Computed values

| formula | symmetry | case | functional | remark | Hf 4f XPS binding energy shift from the pristine host (initial-state approximation, one atom 3.1 Å away from the defect center) [eV] | Hf 4f XPS binding energy shift from the pristine host (initial-state approximation, one atom 3.4 Å away from the defect center) [eV] | Hf 4f XPS binding energy shift from the pristine host (initial-state approximation, one atom 3.9 Å away from the defect center) [eV] |
|---|---|---|---|---|---|---|---|
| monoclinic hafnia | P21/c | copper–scandium defect pair (Cu_i–Sc_Hf), in the q = +2 charge state | r2SCAN | such values missed their lab check, which had only other elements | 0.59 | 0.63 | 0.58 |